Task: estimate the RPBE result for the Al-on-Ru substitutional defect at a CsCl-type RuAl Σ5 (210)[001] symmetric tilt CSL boundary (0.84 solute atoms per nm²) (remark: not checked against measurements).
Answer: most-stable-site segregation energy, bulk RuAl same-site reference, negative when bound -1.57 eV